Computed values

compound; symmetry; functional; bulk modulus [GPa]
monoclinic Ba₃Sr₃Ir₃Al₂Ga; Cm; r²SCAN; 25
hexagonal YTaN₂; P6₃/mmc; GGA-PBEsol; 264
Ag4Au4Al; Cm; r²SCAN; 125
monoclinic ordered Au₄AgIn₀.₅Ga₀.₅; C2/m; PET-MAD-S 1.6 (machine-learned potential); 103